| Compound | Case | Method | Remark | log10 k at 100 °C (high-pressure limit, k in cm³ molecule⁻¹ s⁻¹) | log10 k at 200 °C (high-pressure limit, k in cm³ molecule⁻¹ s⁻¹) | log10 k at 300 °C (high-pressure limit, k in cm³ molecule⁻¹ s⁻¹) | log10 k at 400 °C (high-pressure limit, k in cm³ molecule⁻¹ s⁻¹) |
|---|---|---|---|---|---|---|---|
| vapor-phase protonolysis of Ta(N(CH3)2)5 with H2O2, yielding Ta(N(CH3)2)4(OOH) + HN(CH3)2 | - | transition-state theory with Eckart tunneling on ωB97M-V//ωB97X-D3(BJ) | this method missed its lab check on rates; part of the path wasn't followed, so the barrier may be higher; overstated, as the saddle lies below the reactants | -10.5 | -11.5 | -12.1 | -12.5 |
| exchange reaction SiHCl3(g) + SiH4(g) → SiH2Cl2(g) + SiH3Cl(g) | - | transition-state theory with Eckart tunneling on r2SCAN-D4//ωB97X-D3(BJ) | not checked against measurements | -38.2 | -32.8 | -29.3 | -26.8 |
| the gas-phase silylation Ir(cod)Cp + SiH4 → Ir(SiH3)(cod) + CpH | cod: 1,5-cyclooctadiene | transition-state theory with Eckart tunneling on r2SCAN-D4//ωB97X-D3(BJ) | not checked against measurements; in ωB97M-V at 300 °C it's limited by the products' separation, so only an upper bound; a lower saddle may exist | -32.7 | -27.2 | -23.9 | -22.2 |
| gas-phase proton-transfer reaction In(CH3)3 + PH3 → In(CH3)2(PH2) + CH4 | - | transition-state theory with Eckart tunneling on CCSD(T)//ωB97X-D3(BJ) | the same calculation in ωB97M-V missed its lab check on rates; its basis overbinds saddles with such heavy atoms, so the barrier is probably too low | -28.8 | -25.7 | -23.6 | -22.1 |
| gas-phase protolysis ScCp2Cl + N2H4 → Sc(NH2NH)CpCl + CpH | - | transition-state theory with Eckart tunneling on PBE0-D3(BJ)//ωB97X-D3(BJ) | the same calculation in ωB97M-V missed its lab check on rates | -21.1 | -19.8 | -18.9 | -18.3 |
| the gas-phase protolysis SiF(OCH3)3 + CH3OH → Si(OCH3)4 + HF | - | transition-state theory with Eckart tunneling on PW6B95-D3(BJ)//ωB97X-D3(BJ) | the same calculation in ωB97M-V missed its lab check on rates | -28.2 | -25.3 | -23.5 | -22.1 |
| gas-phase oxidative addition of N2H4 to Rh(Me-amd)(CO)2, giving Rh(Me-amd)(NH2)2(CO)2 | Me-amd: N,N'-dimethylacetamidinate | transition-state theory with Eckart tunneling on PW6B95-D3(BJ)//ωB97X-D3(BJ) | the same calculation in ωB97M-V missed its lab check on rates; spin-contaminated; may be far slower at low pressure | -43.9 | -37.8 | -33.8 | -30.9 |
| gas-phase silylation reaction Mo(CH2CHCH2)4 + SiH4 → Mo(CH2CHCH2)3(SiH3) + CH3CHCH2 | - | transition-state theory with Eckart tunneling on PBE0-D3(BJ)//ωB97X-D3(BJ) | not checked against measurements; part of the path wasn't followed, so the barrier may be higher | -25.0 | -22.4 | -20.7 | -19.4 |